Simulation summary

We ran DFT-PBEsol on the indium gallium antimonide InGa₂Sb₃ (I4̄m2) and found that its mean atomic volume is 30.5 Å3/atom.
When the titanium nitride Ti₃N₂ (R3̄c) is calculated with DFT-r2SCAN, the mean atomic volume is 11.2 Å3/atom.
We ran DFT-PBEsol on the Fe-Ru compound FeRu (P4/mmm) and found that its mean atomic volume is 11.7 Å3/atom.
When L12 Pt₃Pd is calculated with DFT-PBE, the mean atomic volume is 15.5 Å3/atom.